{"formula": "cadmium mercury zinc sulfide CdHgZn2S4", "sg": "I-42m, no. 121", "xc": "Stillinger-Weber (force field)", "shear modulus (Hill average) [GPa]": 27.51, "Young's modulus (Hill average) [GPa]": 73.62, "elastic constant C11 [GPa]": 110.0, "elastic constant C12 [GPa]": 67.86, "elastic constant C13 [GPa]": 56.44, "elastic constant C33 [GPa]": 101.9}
{"formula": "magnesium mercury sulfide Mg3Hg5S8", "sg": "R3m, no. 160", "xc": "MACE-MPA-0 (machine-learned potential)", "shear modulus (Hill average) [GPa]": 16.16, "Young's modulus (Hill average) [GPa]": 43.88, "elastic constant C11 [GPa]": 80.53, "elastic constant C12 [GPa]": 41.25, "elastic constant C13 [GPa]": 34.31, "elastic constant C33 [GPa]": 82.35}
{"formula": "CeFe2Al3 intermetallic", "sg": "P6/mmm, no. 191", "xc": "SevenNet-0 (machine-learned potential)", "remark": "not the ground state", "shear modulus (Hill average) [GPa]": 45.37, "Young's modulus (Hill average) [GPa]": 118.2, "elastic constant C11 [GPa]": 132.3, "elastic constant C12 [GPa]": 73.59, "elastic constant C13 [GPa]": 75.42, "elastic constant C33 [GPa]": 199.1}
{"formula": "InAl5P3Sb3", "sg": "P3m1, no. 156", "xc": "PET-OMat-S (machine-learned potential)", "shear modulus (Hill average) [GPa]": 29.64, "Young's modulus (Hill average) [GPa]": 75.56, "elastic constant C11 [GPa]": 95.97, "elastic constant C12 [GPa]": 34.03, "elastic constant C13 [GPa]": 31.64, "elastic constant C33 [GPa]": 118.0}